Relaxed structures from a DFT study of a regular Al-O bond near the interface of amorphous Al2O3 on amorphous SiO2

They can include metastable forms and reference structures, such as a clean host or a free molecule. Learned potentials proposed many of the starting structures, and made any amorphous part.

A reaction's end (Al52H2O148Si35), relaxed in r2SCAN:
237
Lattice="11 0 0 0 11 0 0 0 24.3453" pbc="T T T"
Al 1.379 9.174 0.011
Al 5.351 1.036 0.165
Al 2.559 2.989 0.171
H 3.583 7.301 0.238
Si 9.067 5.468 0.259
O 3.204 6.355 0.316
Si 7.029 7.573 0.28
O 4.046 8.794 0.341
O 1.038 2.175 0.361
O 4.149 2.27 0.5
Al 6.243 5.002 0.485
H 10.716 9.075 0.501
O 2.2 10.611 0.708
Al 10.519 2.995 0.831
Al 0.554 0.543 0.879
O 7.846 4.498 1.121
O 9.762 1.432 1.203
O 5.978 6.689 1.204
Al 9.906 7.898 1.216
O 8.09 8.38 1.244
O 1.756 8.17 1.567
Al 3.68 10.086 1.56
O 5.08 0.207 1.747
O 9.581 6.189 1.679
O 2.712 3.787 1.776
O 5.571 4.221 1.949
Al 2.364 6.549 1.964
Al 4.286 3.099 2.145
O 10.898 3.64 2.415
Al 8.584 1.264 2.532
O 0.502 10.924 2.591
O 10.477 8.531 2.731
O 7.534 10.863 2.744
O 1.178 5.64 2.841
Al 7.216 4.185 2.897
Al 7.438 9.115 2.874
Al 1.18 9.261 2.933
O 7.154 2.309 2.951
Al 10.304 5.252 2.99
Al 5.43 6.84 2.957
Al 1.547 3.784 3.139
O 5.829 8.514 3.051
Al 5.949 0.919 3.215
O 3.652 6.581 3.228
O 3.013 9.893 3.177
O 4.489 2.139 3.611
O 8.776 4.461 3.714
O 1.688 2.073 3.823
O 6.364 5.65 3.933
Al 0.324 0.987 3.997
O 9.581 1.415 3.988
O 8.378 8.377 4.139
O 2.715 4.169 4.446
O 10.239 6.269 4.406
Al 10.198 7.998 4.407
O 0.994 8.582 4.568
Al 3.873 10.312 4.65
O 5.554 10.902 4.651
Al 3.042 5.834 4.813
Al 3.169 2.414 4.948
Al 9.14 5.204 5.371
Al 9.396 2.351 5.482
O 10.922 3.182 5.498
O 0.249 10.955 5.493
O 2.995 0.582 5.552
O 3.584 8.843 5.618
O 4.423 5.74 5.835
Al 6.238 5.957 5.765
Al 7.884 8.234 5.841
Al 1.903 8.369 6.003
O 8.397 3.664 6.086
O 8.026 6.405 6.053
O 7.978 10.058 6.125
Al 6.508 0.061 6.207
O 2.014 6.63 6.164
O 6.119 7.742 6.203
O 9.846 8.366 6.228
Al 9.704 10.422 6.481
Al 1.627 0.193 6.587
O 6.573 1.702 6.582
O 3.534 2.995 6.666
O 9.46 1.214 6.809
O 10.317 5.448 6.757
Al 4.741 8.555 6.899
O 6.113 4.618 7.038
Al 0.008 3.899 7.062
Al 7.118 3.19 7.168
Al 4.349 4.568 7.269
O 5.603 10.036 7.259
O 1.715 9.559 7.363
Al 9.816 6.894 7.629
O 1.294 1.464 7.736
O 1.57 4.245 7.711
Al 1.849 5.958 7.866
O 10.152 10.461 8.223
Al 2.545 2.818 8.262
Al 10.525 1.301 8.367
O 10.149 3.098 8.416
O 3.557 5.882 8.354
O 0.464 6.979 8.469
O 8.763 8.114 8.536
O 4.007 8.772 8.533
O 8.722 5.687 8.772
O 7.364 3.296 8.974
O 4.26 3.605 8.973
Al 2.44 9.412 9.025
Al 5.722 9.629 9.001
Al 8.946 9.703 9.252
O 7.336 10.398 9.337
Al 8.992 4.038 9.366
Al 7.741 6.992 9.415
O 6.223 7.926 9.624
O 5.068 0.134 9.728
Al 5.831 3.65 9.844
O 1.933 2.74 9.956
O 2.443 10.878 9.987
Al 3.715 5.347 10.142
O 10.846 1.028 10.209
O 1.758 5.471 10.181
Al 0.682 6.899 10.244
O 1.898 8.232 10.311
O 5.614 5.293 10.404
Al 6.68 0.656 10.527
Al 1.592 1.252 10.833
O 8.303 1.241 10.939
O 9.79 4.153 10.916
O 9.515 9.871 10.868
O 5.919 2.417 11.126
O 7.778 6.743 11.15
O 4.003 6.883 11.126
Al 4.036 10.842 11.12
Si 9.655 0.419 11.229
Al 5.856 6.981 11.217
O 10.322 7.261 11.191
Al 1.51 3.967 11.278
Si 2.934 7.999 11.626
O 3.319 4.163 11.695
O 3.688 9.34 11.895
O 5.822 10.924 11.957
O 3.106 1.005 12.076
O 0.946 2.369 12.218
Si 9.055 7.08 12.152
O 7.598 3.991 12.262
Si 9.182 4.296 12.412
Si 6.437 2.973 12.619
O 0.899 4.96 12.609
O 10.177 0.627 12.745
O 1.996 7.387 12.772
O 6.006 7.797 12.768
O 9.265 5.764 13.064
O 8.582 8.259 13.149
Si 10.786 2.013 13.337
O 5.308 3.878 13.349
Si 3.702 4.036 13.291
O 9.74 3.209 13.44
Si 6.099 0.253 13.518
O 6.861 1.7 13.532
Si 1.639 5.995 13.564
Si 3.247 1.116 13.71
Si 7.079 8.42 13.785
O 3.113 2.699 14.025
O 3.066 5.321 14.055
O 6.896 10.019 14.145
O 4.657 0.508 14.204
O 2.129 0.203 14.426
O 0.671 6.431 14.761
O 0.157 1.737 14.88
O 7.009 7.68 15.223
Si 1.074 0.617 15.585
O 0.26 10.356 16.144
Si 10.936 6.502 16.174
O 9.745 5.407 16.352
O 10.301 7.974 16.433
O 1.881 1.293 16.79
Si 6.822 7.785 16.813
O 5.348 7.252 17.215
Si 10.66 9.328 17.238
O 1.072 6.245 17.285
O 7.047 9.358 17.264
O 7.748 6.663 17.526
O 8.055 1.14 17.572
Si 8.762 5.42 17.65
O 1.656 3.719 17.68
O 8.071 3.933 17.821
O 3.116 8.239 17.895
O 9.4 9.971 17.996
Si 7.902 10.536 18.028
Si 1.851 2.19 18.109
Si 1.833 5.217 18.244
O 3.397 5.639 18.259
Si 4.174 7.073 18.274
O 0.662 8.981 18.446
Si 7.937 2.476 18.549
O 3.256 2.001 18.896
O 9.673 5.834 18.921
Si 2.164 8.965 18.972
O 0.69 1.649 19.131
O 2.671 10.472 19.136
O 6.503 2.228 19.297
O 7.219 10.678 19.502
O 1.119 5.26 19.712
O 9.035 2.466 19.769
O 4.676 7.276 19.82
Si 3.295 0.731 19.907
Si 6.32 0.858 20.172
Si 10.625 5.673 20.203
O 4.791 0.402 20.289
O 2.302 8.149 20.372
Si 0.702 1.225 20.707
O 10.855 10.878 21.03
O 2.27 1.057 21.144
O 9.86 4.621 21.14
Si 3.665 7.586 21.058
Si 9.547 3.067 21.199
O 10.729 6.955 21.151
O 10.956 2.357 21.582
O 6.728 1.082 21.688
O 3.427 6.282 21.971
O 4.285 8.734 21.997
O 8.455 2.857 22.369
O 9.753 8.949 22.412
Si 10.178 10.496 22.465
Si 10.729 7.658 22.583
Si 7.754 1.478 22.845
O 8.885 0.336 22.88
O 1.219 8.1 23.026
O 2.582 4.175 23.292
Si 3.618 5.378 23.282
Si 4.904 9.267 23.368
O 4.912 10.847 23.37
O 5.141 4.941 23.512
O 6.371 8.566 23.572
O 0.283 10.706 23.644
O 7.712 6.262 23.889
O 10.069 6.864 23.878
O 10.014 4.265 24.137
O 6.95 1.638 24.226

A reaction's end (Al52H2O148Si35), relaxed in r2SCAN:
237
Lattice="11 0 0 0 11 0 0 0 24.3453" pbc="T T T"
Al 2.458 8.325 0.061
Al 5.348 1.008 0.158
Al 2.515 2.936 0.161
O 3.05 6.353 0.189
Si 7.126 7.391 0.24
O 1.084 1.95 0.408
Si 8.898 5.117 0.428
H 0.81 5.831 0.377
O 4.252 8.687 0.374
O 4.061 2.164 0.569
Al 6.018 4.783 0.588
O 2.418 10.227 0.621
Al 0.943 0.188 0.756
H 0.871 5.192 0.753
Al 10.525 2.777 0.856
O 9.447 1.516 1.194
O 7.659 4.328 1.175
O 6.065 6.518 1.163
Al 9.833 7.744 1.235
O 8.079 8.281 1.256
O 9.581 6.007 1.645
Al 3.882 9.963 1.635
O 5.152 0.176 1.749
O 1.853 7.886 1.682
O 2.635 3.798 1.777
Al 2.39 6.182 1.911
O 5.444 4.098 2.088
Al 4.15 2.981 2.234
O 10.955 3.582 2.373
O 0.646 10.812 2.493
Al 8.509 1.249 2.579
O 10.512 8.51 2.596
Al 7.393 9.08 2.831
O 7.496 10.822 2.789
Al 5.425 6.753 2.898
O 5.78 8.45 2.933
Al 1.276 9.12 2.852
Al 7.138 4.095 3.016
Al 10.329 5.141 3.036
O 7.092 2.257 3.121
O 3.699 6.385 3.15
O 1.254 5.525 3.157
O 3.08 9.803 3.184
Al 5.926 0.85 3.271
Al 1.512 3.657 3.261
O 4.423 1.963 3.639
O 8.775 4.351 3.704
Al 0.335 0.814 3.908
O 1.659 1.956 3.884
O 6.381 5.609 3.921
O 9.628 1.346 3.956
O 8.368 8.389 4.094
O 10.116 6.282 4.332
Al 10.182 8.005 4.336
O 2.833 3.996 4.429
O 0.972 8.529 4.508
Al 2.965 5.723 4.728
Al 3.863 10.232 4.693
O 5.543 10.802 4.679
Al 3.178 2.287 5.005
Al 9.43 2.381 5.385
O 10.897 3.337 5.382
Al 9.103 5.195 5.36
O 0.246 10.866 5.452
O 2.992 0.493 5.598
O 3.54 8.767 5.637
Al 6.185 5.937 5.745
O 4.365 5.695 5.785
Al 7.867 8.21 5.807
O 7.975 6.386 6.022
Al 1.849 8.297 5.974
O 8.383 3.636 6.066
O 1.96 6.558 6.122
O 7.962 10.034 6.12
Al 6.487 0.018 6.229
O 6.079 7.724 6.154
O 9.83 8.346 6.184
Al 9.685 10.422 6.436
Al 1.589 0.124 6.589
O 6.542 1.661 6.595
O 9.509 1.237 6.714
O 3.532 2.921 6.697
O 10.285 5.476 6.727
Al 4.706 8.497 6.916
Al 10.989 3.929 7.011
O 6.078 4.583 6.995
Al 7.1 3.161 7.141
Al 4.315 4.544 7.239
O 5.575 9.982 7.258
O 1.668 9.491 7.356
Al 9.808 6.912 7.615
O 1.266 1.439 7.695
O 1.559 4.223 7.67
Al 1.837 5.939 7.848
Al 2.517 2.789 8.249
O 10.104 10.483 8.181
Al 10.505 1.311 8.323
O 3.55 5.888 8.317
O 10.134 3.109 8.361
O 0.454 6.966 8.453
O 8.742 8.12 8.509
O 3.978 8.751 8.546
O 8.707 5.695 8.749
O 7.354 3.295 8.944
O 4.238 3.629 8.973
Al 2.405 9.381 9.021
Al 5.686 9.617 9.002
Al 8.911 9.714 9.219
Al 8.98 4.044 9.33
O 7.301 10.403 9.311
Al 7.727 6.996 9.402
O 6.207 7.925 9.618
O 5.033 0.133 9.709
Al 5.825 3.656 9.82
O 1.917 2.719 9.935
O 2.405 10.857 9.971
Al 3.716 5.334 10.111
O 1.751 5.449 10.14
O 10.818 1.036 10.171
Al 0.671 6.873 10.23
O 1.88 8.206 10.31
O 5.617 5.298 10.381
Al 6.65 0.66 10.503
Al 1.562 1.236 10.818
O 9.496 9.872 10.83
O 8.277 1.238 10.913
O 9.783 4.152 10.879
O 5.9 2.417 11.097
O 7.769 6.748 11.135
O 3.993 6.862 11.12
Al 4.01 10.833 11.107
Si 9.632 0.42 11.196
Al 5.849 6.976 11.219
O 10.31 7.255 11.168
Al 1.506 3.958 11.26
Si 2.924 7.981 11.619
O 3.31 4.153 11.673
O 3.686 9.321 11.868
O 5.799 10.926 11.933
O 3.068 0.979 12.071
Si 9.049 7.079 12.137
O 0.929 2.369 12.193
O 7.586 3.991 12.213
Si 9.169 4.293 12.375
Si 6.426 2.976 12.588
O 0.892 4.969 12.578
O 10.168 0.622 12.709
O 1.99 7.387 12.775
O 6.011 7.78 12.78
O 9.254 5.755 13.038
O 8.586 8.259 13.133
Si 10.768 2.008 13.31
O 5.303 3.886 13.32
Si 3.695 4.035 13.269
O 9.717 3.2 13.401
Si 6.09 0.256 13.492
O 6.849 1.705 13.5
Si 1.626 5.989 13.557
Si 3.235 1.112 13.704
Si 7.089 8.426 13.784
O 3.11 2.698 14
O 3.056 5.315 14.035
O 6.901 10.03 14.11
O 4.651 0.506 14.183
O 2.13 0.222 14.461
O 0.661 6.412 14.76
O 0.139 1.744 14.852
O 7.051 7.732 15.244
Si 1.058 0.652 15.599
Si 10.975 6.542 16.198
O 0.255 10.389 16.16
O 9.798 5.451 16.447
O 10.332 8.014 16.428
O 1.823 1.35 16.814
Si 6.868 7.86 16.836
O 5.39 7.326 17.223
O 1.142 6.324 17.284
O 7.096 9.437 17.281
Si 10.686 9.352 17.262
O 8.151 1.206 17.6
O 7.787 6.743 17.562
O 1.753 3.793 17.652
Si 8.837 5.54 17.758
O 3.214 8.387 17.934
O 8.19 4.034 17.965
O 9.445 9.996 18.048
Si 1.885 2.267 18.118
Si 7.962 10.604 18.063
Si 1.869 5.282 18.257
O 3.42 5.75 18.297
Si 4.225 7.168 18.295
O 0.707 8.983 18.446
Si 8.009 2.535 18.592
O 3.314 2.018 18.842
O 9.747 6.092 18.989
Si 2.194 9.017 19.012
O 0.756 1.803 19.209
O 6.526 2.295 19.241
O 2.574 10.541 19.296
O 7.277 10.767 19.535
O 1.11 5.247 19.7
O 9.061 2.438 19.847
O 4.749 7.327 19.84
Si 3.323 0.811 19.925
Si 6.33 0.946 20.145
O 4.823 0.402 20.214
Si 10.669 5.753 20.278
O 2.345 8.116 20.355
Si 0.804 1.45 20.808
O 9.717 4.719 21.069
Si 3.69 7.536 21.059
O 10.983 0.14 21.246
O 2.391 1.286 21.192
Si 9.564 3.15 21.229
O 10.993 6.842 21.392
O 0.057 2.63 21.617
O 6.628 1.298 21.663
O 3.443 6.182 21.895
O 4.299 8.642 22.07
O 9.963 9.01 22.106
O 8.515 2.864 22.419
Si 10.142 10.551 22.519
Si 0.023 7.889 22.609
O 8.712 0.264 22.742
Si 7.708 1.521 22.824
O 1.546 8.297 22.96
O 2.537 4.086 23.258
Si 3.521 5.355 23.28
Si 5.082 9.152 23.355
O 5.143 10.725 23.389
O 6.493 8.35 23.488
O 5.038 4.844 23.557
O 8.008 6.196 23.892
O 10.903 10.561 23.923
O 10.445 7.387 24.037
O 6.87 1.748 24.187
O 9.97 4.112 24.21

A reaction's end (Al52H2O148Si35), relaxed in r2SCAN:
237
Lattice="11 0 0 0 11 0 0 0 24.3453" pbc="T T T"
Al 5.39 1.013 0.132
Al 2.554 2.886 0.112
O 2.739 6.226 0.13
O 3.737 8.971 0.217
O 0.981 2.157 0.308
Si 9.012 5.501 0.263
Si 6.932 7.595 0.332
O 4.186 2.245 0.477
Al 6.169 5.033 0.526
H 10.518 9.162 0.458
Al 10.487 2.993 0.809
O 2.229 10.788 0.848
Al 0.533 0.52 0.893
O 7.784 4.537 1.128
O 9.748 1.421 1.208
O 5.877 6.705 1.237
Al 9.843 7.969 1.223
O 8.001 8.387 1.287
O 1.716 8.229 1.577
Al 3.679 10.178 1.636
O 5.129 0.198 1.73
O 2.681 3.721 1.709
O 9.542 6.227 1.675
Al 2.316 6.591 1.918
O 5.528 4.216 1.977
Al 4.26 3.069 2.12
O 10.87 3.651 2.389
Al 8.573 1.261 2.541
O 0.441 10.922 2.618
O 1.163 5.644 2.808
O 10.439 8.53 2.757
O 7.524 10.866 2.789
O 7.14 2.315 2.941
Al 7.189 4.193 2.899
Al 7.393 9.122 2.91
Al 1.127 9.277 2.947
Al 10.283 5.27 2.966
Al 5.384 6.86 2.985
Al 1.533 3.782 3.082
O 5.768 8.541 3.069
Al 5.947 0.924 3.228
O 3.61 6.582 3.182
O 3.002 9.903 3.222
O 4.46 2.108 3.591
O 8.753 4.474 3.704
O 1.66 2.076 3.807
O 6.34 5.67 3.935
Al 0.295 0.999 4.013
O 9.552 1.424 4.004
O 8.335 8.36 4.158
O 2.708 4.163 4.389
O 10.232 6.26 4.406
Al 10.17 7.989 4.419
O 0.969 8.586 4.579
Al 3.864 10.315 4.687
O 5.542 10.909 4.667
Al 3.011 5.826 4.777
Al 3.136 2.412 4.927
Al 9.123 5.199 5.362
Al 9.373 2.333 5.508
O 10.912 3.136 5.524
O 0.221 10.959 5.508
O 2.97 0.588 5.565
O 3.572 8.835 5.636
O 4.395 5.735 5.807
Al 6.217 5.954 5.763
Al 7.864 8.223 5.862
Al 1.888 8.362 6.002
O 8.378 3.659 6.082
O 8.009 6.393 6.06
O 1.991 6.619 6.141
O 7.96 10.047 6.143
Al 6.496 0.058 6.221
O 6.101 7.729 6.226
O 9.824 8.352 6.237
Al 9.686 10.412 6.496
Al 1.603 0.189 6.596
O 6.554 1.7 6.591
O 3.501 3.004 6.645
O 9.424 1.2 6.837
O 10.302 5.433 6.751
Al 4.723 8.544 6.918
O 6.085 4.615 7.027
Al 10.987 3.884 7.07
Al 7.098 3.193 7.168
Al 4.321 4.566 7.248
O 5.585 10.029 7.265
O 1.7 9.55 7.366
Al 9.799 6.879 7.626
O 1.276 1.457 7.748
O 1.548 4.239 7.715
Al 1.828 5.953 7.84
O 10.147 10.448 8.234
Al 2.527 2.815 8.257
O 3.535 5.879 8.337
Al 10.507 1.291 8.38
O 10.129 3.088 8.426
O 0.451 6.968 8.46
O 8.754 8.103 8.542
O 3.992 8.767 8.549
O 8.71 5.675 8.769
O 7.342 3.296 8.973
O 4.238 3.597 8.958
Al 2.421 9.405 9.027
Al 5.713 9.623 9.006
Al 8.94 9.691 9.264
O 7.328 10.386 9.342
Al 8.972 4.029 9.373
Al 7.728 6.98 9.412
O 6.211 7.915 9.617
O 5.061 0.133 9.724
Al 5.804 3.639 9.839
O 1.92 2.738 9.954
O 2.432 10.873 9.985
Al 3.693 5.345 10.131
O 10.836 1.021 10.218
O 1.747 5.464 10.186
Al 0.669 6.888 10.235
O 1.876 8.227 10.313
O 5.59 5.283 10.394
Al 6.673 0.649 10.527
Al 1.585 1.249 10.83
O 8.294 1.236 10.94
O 9.776 4.145 10.921
O 9.506 9.866 10.881
O 5.91 2.408 11.124
O 7.761 6.722 11.145
O 3.984 6.88 11.114
Al 4.027 10.835 11.111
Si 9.645 0.415 11.239
Al 5.836 6.968 11.205
O 10.304 7.247 11.178
Al 1.503 3.961 11.28
Si 2.917 7.995 11.624
O 3.312 4.155 11.693
O 3.669 9.338 11.892
O 5.816 10.908 11.952
O 3.113 1.015 12.057
Si 9.04 7.068 12.142
O 0.941 2.363 12.219
O 7.591 3.978 12.272
Si 9.173 4.289 12.418
Si 6.43 2.958 12.619
O 0.892 4.952 12.613
O 10.165 0.63 12.756
O 1.988 7.38 12.777
O 5.984 7.788 12.752
O 9.255 5.76 13.064
O 8.564 8.253 13.129
Si 10.785 2.014 13.342
O 5.301 3.862 13.349
Si 3.696 4.026 13.287
O 9.739 3.209 13.449
Si 6.088 0.234 13.514
O 6.853 1.681 13.528
Si 1.637 5.984 13.565
Si 3.242 1.111 13.691
Si 7.062 8.399 13.769
O 3.104 2.69 14.022
O 3.066 5.313 14.052
O 6.873 9.993 14.146
O 4.646 0.498 14.197
O 2.114 0.187 14.377
O 0.676 6.41 14.773
O 0.174 1.746 14.884
O 7.002 7.622 15.189
Si 1.082 0.598 15.556
O 0.248 10.34 16.088
Si 10.961 6.479 16.195
O 9.776 5.382 16.395
O 10.333 7.952 16.457
O 1.924 1.223 16.767
Si 6.835 7.754 16.779
O 5.364 7.236 17.211
O 7.079 9.336 17.169
Si 10.679 9.333 17.216
O 1.106 6.218 17.296
O 7.762 6.646 17.515
O 8.05 1.135 17.551
O 1.753 3.676 17.611
Si 8.794 5.425 17.693
O 8.117 3.931 17.897
O 3.13 8.221 17.884
O 9.412 9.972 17.961
Si 7.905 10.514 17.959
Si 1.938 2.152 18.064
Si 1.865 5.162 18.225
O 3.419 5.616 18.267
Si 4.187 7.054 18.265
O 0.706 9.06 18.422
Si 7.995 2.445 18.571
O 3.35 1.953 18.839
O 9.702 5.912 18.95
Si 2.197 8.967 18.964
O 0.783 1.65 19.109
O 2.785 10.435 19.195
O 6.608 2.191 19.404
O 7.181 10.591 19.407
O 9.144 2.376 19.737
O 1.113 5.13 19.676
O 4.677 7.256 19.817
Si 3.38 0.738 19.916
Si 6.411 0.776 20.199
Si 10.657 5.62 20.214
O 2.276 8.107 20.347
O 4.859 0.452 20.384
Si 0.793 1.268 20.692
Si 3.637 7.538 21.034
O 10.969 10.911 21.025
O 2.356 1.112 21.135
O 9.793 4.587 21.089
Si 9.588 3.016 21.173
O 10.912 6.814 21.247
O 0.039 2.4 21.557
O 6.97 0.778 21.684
O 3.356 6.217 21.915
O 4.231 8.703 21.97
O 8.501 2.738 22.33
O 9.949 8.916 22.304
Si 10.368 10.452 22.465
Si 10.81 7.59 22.637
Si 7.892 1.334 22.861
O 9.116 0.293 23.005
O 2.626 3.965 23.128
Si 3.506 5.284 23.22
O 1.307 7.966 23.204
Si 4.785 9.311 23.337
O 4.887 10.888 23.293
O 5.027 5.002 23.595
O 0.525 10.6 23.613
O 6.212 8.602 23.685
O 7.636 6.312 23.918
O 10.019 6.845 23.859
H 2.144 6.874 23.945
O 9.93 4.268 24.141
O 7.021 1.526 24.198
Al 1.76 9.247 24.341

A reaction's end (Al52H2O148Si35), relaxed in HSE06:
237
Lattice="11 0 0 0 11 0 0 0 24.3453" pbc="T T T"
Al 5.362 1.022 0.15
Al 2.447 8.347 0.07
Al 2.52 2.941 0.17
O 3.047 6.363 0.206
H 0.835 5.808 0.347
Si 7.127 7.404 0.264
O 1.081 1.963 0.41
Si 8.891 5.129 0.443
O 4.235 8.717 0.379
O 4.073 2.173 0.565
Al 6.016 4.806 0.606
O 2.393 10.245 0.627
Al 0.916 0.206 0.767
H 0.848 5.202 0.777
Al 10.525 2.788 0.871
O 9.469 1.514 1.222
O 7.652 4.345 1.19
O 6.065 6.534 1.183
Al 9.838 7.75 1.242
O 8.085 8.288 1.274
Al 3.861 10.005 1.623
O 5.154 0.193 1.745
O 9.586 6.015 1.65
O 1.861 7.908 1.693
O 2.643 3.781 1.787
Al 2.398 6.213 1.926
O 5.445 4.105 2.098
Al 4.159 2.979 2.233
O 10.96 3.592 2.383
O 0.644 10.83 2.508
Al 8.514 1.256 2.595
O 10.523 8.516 2.6
Al 7.404 9.089 2.847
O 7.496 10.832 2.796
Al 5.434 6.761 2.919
Al 1.279 9.141 2.858
Al 7.14 4.104 3.025
Al 10.334 5.148 3.039
O 5.804 8.448 2.964
O 7.096 2.264 3.122
O 1.259 5.532 3.144
O 3.705 6.399 3.165
O 3.085 9.831 3.183
Al 5.929 0.859 3.271
Al 1.523 3.672 3.259
O 4.422 1.969 3.641
O 8.776 4.364 3.709
Al 0.335 0.834 3.922
O 1.656 1.976 3.901
O 6.382 5.609 3.932
O 9.627 1.354 3.973
O 8.39 8.408 4.103
O 10.127 6.288 4.333
Al 10.194 8.011 4.341
O 2.835 4.011 4.436
O 0.979 8.546 4.513
Al 2.986 5.732 4.74
Al 3.868 10.258 4.691
O 5.547 10.822 4.685
Al 3.176 2.303 5.008
Al 9.432 2.394 5.396
O 10.89 3.355 5.388
Al 9.113 5.202 5.362
O 0.251 10.877 5.46
O 2.993 0.509 5.6
O 3.555 8.791 5.633
O 4.379 5.706 5.797
Al 6.197 5.945 5.754
Al 7.885 8.217 5.812
O 7.983 6.394 6.019
Al 1.867 8.315 5.973
O 8.389 3.649 6.073
O 1.979 6.577 6.122
O 7.973 10.042 6.122
Al 6.501 0.028 6.231
O 6.095 7.732 6.162
O 9.837 8.35 6.189
Al 9.692 10.438 6.439
Al 1.594 0.136 6.594
O 6.565 1.668 6.598
O 9.519 1.249 6.719
O 3.533 2.936 6.701
O 10.293 5.489 6.729
Al 4.724 8.518 6.906
Al 10.983 3.939 7.016
O 6.084 4.586 6.994
Al 7.107 3.171 7.144
Al 4.324 4.55 7.246
O 5.593 9.995 7.263
O 1.687 9.503 7.358
Al 9.819 6.92 7.62
O 1.272 1.451 7.698
O 1.555 4.232 7.671
Al 1.843 5.945 7.841
Al 2.517 2.806 8.248
O 10.108 10.497 8.179
Al 10.513 1.322 8.322
O 3.548 5.883 8.319
O 10.134 3.118 8.364
O 0.465 6.964 8.459
O 8.758 8.128 8.513
O 3.996 8.755 8.535
O 8.717 5.709 8.748
O 7.358 3.312 8.943
O 4.251 3.636 8.976
Al 2.428 9.384 9.02
Al 5.701 9.613 9.004
Al 8.923 9.722 9.218
Al 8.981 4.058 9.327
O 7.31 10.395 9.323
Al 7.745 7.007 9.406
O 6.221 7.923 9.617
O 5.047 0.123 9.717
Al 5.833 3.66 9.827
O 1.935 2.723 9.936
O 2.42 10.859 9.971
Al 3.725 5.335 10.108
O 10.83 1.041 10.165
O 1.764 5.449 10.152
Al 0.685 6.873 10.236
O 1.896 8.206 10.304
O 5.624 5.299 10.382
Al 6.66 0.651 10.512
Al 1.574 1.239 10.812
O 9.519 9.877 10.822
O 8.287 1.228 10.906
O 9.766 4.159 10.878
O 5.919 2.418 11.099
O 7.783 6.751 11.134
O 4.006 6.863 11.111
Al 4.018 10.83 11.108
Si 9.646 0.423 11.187
Al 5.86 6.973 11.212
O 10.323 7.255 11.173
Al 1.533 3.958 11.267
Si 2.938 7.977 11.611
O 3.33 4.154 11.677
O 3.696 9.316 11.86
O 5.8 10.93 11.939
O 3.075 0.971 12.072
Si 9.06 7.077 12.137
O 0.941 2.369 12.184
O 7.59 3.988 12.239
Si 9.171 4.293 12.377
Si 6.435 2.969 12.596
O 0.915 4.962 12.585
O 10.181 0.628 12.696
O 2.008 7.378 12.766
O 6.02 7.773 12.772
O 9.265 5.754 13.035
O 8.587 8.25 13.136
Si 10.781 2.009 13.299
O 5.312 3.873 13.328
Si 3.708 4.031 13.272
O 9.734 3.201 13.393
Si 6.093 0.251 13.496
O 6.854 1.697 13.505
Si 1.648 5.986 13.556
Si 3.244 1.108 13.702
Si 7.088 8.418 13.779
O 3.121 2.693 13.994
O 3.074 5.311 14.037
O 6.901 10.021 14.102
O 4.657 0.503 14.187
O 2.141 0.22 14.459
O 0.148 1.738 14.838
O 0.688 6.417 14.759
O 7.033 7.73 15.239
Si 1.069 0.656 15.591
Si 0.001 6.548 16.193
O 0.276 10.397 16.164
O 9.822 5.461 16.439
O 10.367 8.021 16.424
O 1.833 1.372 16.793
Si 6.873 7.858 16.831
O 5.404 7.325 17.243
O 1.163 6.323 17.278
O 7.114 9.433 17.269
Si 10.709 9.358 17.259
O 7.799 6.739 17.539
O 8.164 1.203 17.578
O 1.756 3.798 17.669
Si 8.849 5.54 17.74
O 8.203 4.033 17.93
O 3.23 8.38 17.946
O 9.459 9.997 18.033
Si 7.977 10.603 18.044
Si 1.896 2.269 18.107
Si 1.877 5.288 18.263
O 3.429 5.747 18.308
Si 4.237 7.162 18.31
O 0.728 8.994 18.446
Si 8.024 2.537 18.562
O 3.326 2.021 18.822
O 9.745 6.091 18.981
Si 2.213 9.021 19.015
O 0.775 1.782 19.191
O 6.545 2.3 19.214
O 2.597 10.543 19.286
O 7.286 10.773 19.51
O 1.108 5.271 19.698
O 9.078 2.451 19.812
Si 3.337 0.819 19.906
O 4.756 7.315 19.854
Si 6.345 0.954 20.117
O 4.838 0.417 20.189
Si 10.664 5.764 20.272
O 2.366 8.131 20.364
Si 0.821 1.455 20.792
O 9.715 4.724 21.055
Si 3.702 7.54 21.071
O 2.408 1.294 21.172
Si 9.578 3.154 21.197
O 10.998 0.161 21.261
O 10.979 6.848 21.394
O 6.642 1.3 21.634
O 0.078 2.653 21.571
O 3.447 6.195 21.915
O 4.317 8.642 22.078
O 9.978 9.024 22.095
O 8.543 2.847 22.389
Si 10.149 10.56 22.517
Si 0.017 7.893 22.612
O 8.712 0.257 22.731
Si 7.718 1.519 22.796
O 1.539 8.293 22.971
O 2.55 4.095 23.273
Si 3.524 5.369 23.299
Si 5.081 9.165 23.366
O 5.138 10.736 23.392
O 6.49 8.369 23.522
O 5.041 4.867 23.575
O 7.998 6.207 23.912
O 10.893 10.57 23.927
O 10.427 7.404 24.036
O 6.882 1.75 24.157
O 9.948 4.112 24.227
